We ran one-shot HSE06 on r²SCAN+rVV10 orbitals and geometries on a free-standing (-101) film of 8 cation layers cut from monoclinic (P21/c) Hf0.5Zr0.5O2 (Hf and Zr in alternate planes, with 1 × (3 O replaced by 2 N) on each face per 35 Å² cell) (remark: not checked against measurements; the k-mesh can miss a band edge) and found that its depth of the bulk conduction band minimum below the mean vacuum level of the two faces is 2.26 eV.
When a free-standing (111) slab of cubic (Fm-3m) HfO2 with 5 cation layers (after adsorption of 4 H2O per 44 Å² on each of the two surfaces) is calculated with one-shot HSE06 on r²SCAN+rVV10 orbitals and geometries (remark: not checked against measurements; the lowest empty level may be a vacuum state; the film left that phase as it relaxed, and what it became depends on the search; some molecules are loosely bound and turn easily; sensitive to the arrangement of H; the k-mesh can miss a band edge), the electron affinity χ on the side with the higher vacuum level is 0.62 eV, the EEA on the low-vacuum-level side of the slab is 0.55 eV and the theoretical energy band gap (counting any surface states) is 5.59 eV.
We ran r²SCAN+rVV10 on a substrate-free ZrO2 film 2 cation layers thick, cut parallel to the (111) plane of the monoclinic P21/c crystal (4 O per face in a 49 Å² surface unit cell, each replaced with 2 F) (remark: not checked against measurements; the k-mesh can miss a band edge) and found that its depth of the bulk conduction band minimum below the mean vacuum level of the two faces is 5.87 eV.